Experimentally, Si (phase not stated) has a hole mass of 0.16 m_e (lowest hole mass). Si (I-43m) was studied in PBE, where its hole conductivity effective mass (directional harmonic mean) equals 0.414 mₑ. ordered InTe₀.₅Se₀.₅ (#160) (biaxially strained by -4.5% in the (0001) plane) was studied in PBE+D3(BJ), where its lowest zone-center optical phonon frequency (negative if imaginary) equals 34.79 1/cm. ZrSiC2 (Cm) (-3% uniaxial strain along [001]) was studied in HSE06@PBE, where its calculated minimum vertical band gap equals 0.649 eV. KTiO₃ (#99) was studied in r2SCAN+rVV10, where its ΔH_f equals -2.49 eV/atom. CuAlCr₂Se₆ (#146) was studied in SevenNet-0 (machine-learned potential), where its mean atomic volume equals 20.7 Å3/atom. CoAg (P-6m2) (spins alternating (10-10) planes) was studied in revPBE, where its total magnetic moment per atom equals 0.00 μB per atom. Within mBJ, InScO₃ (#8) (in the InGaO₃ lattice) is found to have a calculated minimum vertical band gap of 4.457 eV. Within PBE, Li₆SiMoO₈ (#6) (+3% (001) biaxial strain, out-of-plane dimension fixed) (remark: doubtful) is found to have an electron effective mass m* of 6.22 mₑ. LaPbAlTiO6 (F-43m) was studied in HSEsol, where its calculated E_gap equals 3.81 eV. In experiments on PdP2 (C2/c), the band gap is 0.65 eV. Within PBE0, PdP₂ (#15) is found to have a calculated E_gap of 1.53 eV. Within SevenNet-0 (machine-learned potential), glaserite-type K₃NaCr₂O₈ (uniaxial [0001] strain of +3%, laterally clamped) is found to have a strain energy E_s of 2.351 meV atom⁻¹ and an axial stress under uniaxial loading (tensile positive) of 1.433 GPa. Within PBEsol, Mo₄GaSe₄S₄ (#8) is found to have a shortest Mo–X distance (X in the first shell) of 2.325 angstrom and a longest Mo–neighbour distance in the first coordination sphere of 2.915 angstrom.